{"formula": "Cu3Co4", "sg": "I4/mmm", "xc": "vdW-DF-cx", "electronic density of states near the Fermi level (within about 0.2 eV) [states/eV per atom]": 0.927, "spin polarization ratio near the Fermi energy [%]": -63.44, "largest single-site spin moment (m_max) [μ_B]": 1.487}
{"formula": "NbHf3N", "sg": "Pm-3m", "xc": "revTPSS", "electronic density of states near the Fermi level (within about 0.2 eV) [states/eV per atom]": 0.541}